formula	space group	method	remark	surface formation energy [J m⁻²]
(010) Ag2GeTe2Se surface	No. 36	r2SCAN+rVV10	perhaps lowered by a distortion	0.29
(40-1) Sc2Sr2O5 surface	No. 12	DFT (r2SCAN)	perhaps lowered by a distortion	0.91